DFT results

At the DFT (r2SCAN) level, BaSn2I6 (R-3m) (remark: doubtful: it includes the strain energy of another functional's geometry) shows a formation energy of -1.2 eV/atom.
At the DFT (r2SCAN) level, Al3Ga2N4As (R3m) shows a volume of 13 Å³/atom.
According to DFT (PBEsol), MoPt2 (I4/mmm) (remark: without LO-TO splitting) has a highest zone-center phonon of 173 cm-1.
According to DFT (r2SCAN), Y2NiZnSi2 (Pmm2) (at 5 GPa) has a lattice constant a of 3.957 Å, a lattice constant b of 3.972 Å, a lattice constant c of 6.904 Å, a density of 5.480 g/cm³, a mean distance to the nearest neighbour of 2.500 Å and a shortest distance from Zn to its first shell of neighbours of 2.339 Å.
According to hybrid DFT (HSE06), TiIrBi (F-43m) has a calculated smallest direct gap of 1.302 eV.
According to DFT (PBEsol), stannite Cu2HgSnTe4 (+2.25% (001) biaxial strain, out-of-plane dimension fixed) has a lowest optical phonon at the zone centre (negative if imaginary) of 38.78 cm⁻¹.
At the SOGGA level, ZrTa3Ga2 (Fmm2) shows a formation energy of -0.3 eV/atom.
At the DFT (r2SCAN) level, Rb2CaCl2Br2 (I4/mmm) (remark: without LO-TO splitting) shows a highest zone-center phonon of 298 cm-1.
According to HISS, Mg3PtAl3Ge2 (P-62m) has a volume of 17 Å³/atom.
According to hybrid DFT (HSE06), RhCu2 (P-3m1) has a formation energy of 0.0 eV/atom.
According to DFT (PBEsol), Cs2LiTlCl6 (Fm-3m) has a lowest optical phonon at the zone centre (negative if imaginary) of 39.61 cm⁻¹, a mean electronic relative permittivity of 3.545, a long-wavelength refractive index (mean over directions) of 1.883 and a birefringence (extraordinary less ordinary index) of 0.000.
At the hybrid DFT (HSE06) level, cubic CsGeBr3 (Pm-3m) shows a density of 4.284 g/cm³, a mean distance to the nearest neighbour of 3.014 Å, a lattice constant a of 5.568 Å and a mean distance from the Ge site to its 6 nearest neighbours of 2.784 Å.
At the DFT (PBEsol) level, CdZn2S3 (P3m1) (+2.4% biaxial strain in the (11-20) plane, other dimensions held) shows a mean distance to the nearest neighbour of 2.386 Å, a shortest distance from S to its first shell of neighbours of 2.350 Å and a longest distance from S to its first shell of neighbours of 2.561 Å.
According to SevenNet-0 (machine-learned potential), V2MoMn (P4/mmm) has a volume of 13 Å³/atom.
At the DFT (r2SCAN) level, ZrPtSe2Te2 (P3m1) (remark: doubtful: it includes the strain energy of another functional's geometry) shows a formation energy of -0.9 eV/atom.
According to hybrid DFT (HSE06), HgZn3SeTe3 (R3m) (at 1 GPa) has a calculated smallest direct gap of 0.746 eV.
According to hybrid DFT (HSE06), BaAuSi (P6_3/mmc) has a lowest optical phonon at the zone centre (negative if imaginary) of 48.00 cm⁻¹.
According to DFT (PBEsol), Sn3S2I2 (C2/m) has a calculated band gap of 0.5 eV.
According to DFT (PBEsol), MgHf2Au3 (P4/mmm) (at 5 GPa) has a lowest optical phonon at the zone centre (negative if imaginary) of 58.97 cm⁻¹.
At the hybrid DFT (HSE06) level, NbCrN (P4/nmm) (-2% uniaxial strain along [001]) (remark: without LO-TO splitting) shows a highest zone-center phonon of 627 cm-1.
According to DFT (r2SCAN), Y2Fe4SiGe3 (Amm2) (remark: doubtful: it relaxed to a cell whose proportions differ from the given one's by over 8%) has a volume of 16 Å³/atom.
According to DFT (PBEsol), Y2ZnSb4 (P-4m2) has a volume of 25 Å³/atom.
At the DFT (LDA) level, La2Sc4In3Ga3 (I4/mmm) (remark: doubtful: it includes the strain energy of another functional's geometry) shows a formation energy of -0.5 eV/atom.
According to DFT (PBEsol), ScInAl2N4 (P-4m2) (remark: doubtful: two programs disagree under PBEsol) has a birefringence (extraordinary less ordinary index) of 0.035.